DFT results

NiCl on Al/Ni-terminated NiAl(110) / rev-vdW-DF2 / d_min(Ni_ads-Ni_surf): 2.33 Å / shortest Ni–Al bond length between adsorbate and surface: 2.41 Å / shortest Cl–Al bond length between adsorbate and surface: 2.40 Å / d(Ni–Cl) in the adsorbate: 2.19 Å
bare non-crystalline InGaZnO4, adsorbed product of the step Ta(NMe2)5 → Ta(NMe2)4* + NMe2*, surface concentration Γ = 0.86 nm⁻² / r2SCAN on r2SCAN+rVV10 geometries (remark: one small patch, and a learned potential made the glass; the product may have lower forms) / vacuum-level shift upon adsorption (vs. the adsorbate-free surface): -1.52 eV
Si3N4 with an amorphous structure, reaction Si-N + H2 → Si-H + H-N of one molecule with one Si-N bond, one representative bond, d(Si–N) = 1.74 Å, forming ∠Si–N–Si = 93° and 145°, attacked Si bound to 4 N, leaving N to 3 Si / PBE0-D3(BJ) on r2SCAN+rVV10 geometries (remark: a learned potential made the glass) / theoretical band gap E_g at Γ of the pristine host (no molecule present): 5.20 eV / theoretical Γ-point band gap of the supercell in the pre-reaction complex: 5.18 eV
rutile tin dioxide, Al_Sn, charge +1, spin 1, about C1 symmetry, nucleus: Sn with 6 O at 2.03 to 2.25 Å, 2.25 Å from the atom with the most spin, mean of 2 alike / r2SCAN on HSE06 geometries (remark: the isotropic part lacks core polarization) / isotropic ¹¹⁹Sn hyperfine coupling constant A_iso: 61.6 MHz / A_dip(¹¹⁹Sn) (A∥ = A_iso + 2A_dip): 2.42 MHz
clean GaN(10-10), etch step CH2F2(g) → CH2F (on 1 N) + F (on 1 Ga) (CH2F2 breaking its C-F bond), computational cell spanning 0.99 nm² in the surface plane / rev-vdW-DF2//r2SCAN+rVV10 (remark: not checked against measurements) / energy change on adsorption of the intact reactant (negative if bound): -0.53 eV / product energy relative to the separated reactants: -2.46 eV
antipolar o-ZrO2 (Pbca) with Ce substituted at 6.25% of the cation sites, zero stress, one Zr30Ce2O64 special quasirandom structure (SQS) / DFT-PBEsol (remark: not checked against measurements) / relative energy with respect to the ferroelectric Pca2_1 phase: -7.2 meV per formula unit
amorphous In-Ga-Zn oxide (In:Ga:Zn = 2:1:2), Ga atom (bonded to 5 O; 3.35 Å from the defect) at an O vacancy (charge 0; the missing O was bonded to 1 In and 2 Ga; nearest metals Ga at 1.2 Å, In at 1.9 Å, Ga at 2.1 Å, Ga at 3.3 Å and Zn at 3.4 Å) / DFT (r2SCAN) (remark: such values missed their lab check; a learned potential made the glass; it may ionize in a larger cell; the sign means little, as η is near 1) / quadrupole interaction constant C_Q of the ⁷¹Ga nucleus: -14.8 MHz / quadrupole asymmetry parameter η: 0.96
adsorbate-free Si(100) with buckled Si-Si dimers in a p(2×2) arrangement, Cl atom (in Cl4Ta; bonded to Ta; one of 3 alike) of reacted TaCl5 (split into Cl4Ta (on Si) and Cl (on Si)), surface concentration Γ = 0.85 nm⁻² / r2SCAN ΔSCF on r2SCAN+rVV10 geometries (remark: not checked against measurements; other products may be lower) / initial-state part of the Cl 2p3/2 shift (relative to Cl bonded to Ta in gaseous TaCl5, the mean over its unlike such atoms): 0.15 eV